Computed values

BeCu₂SiTe₄ [I4̄2m], (101) surface plane, top layer a half-occupied layer of Be, then Te; r2SCAN+rVV10; surface energy 0.59 J/m2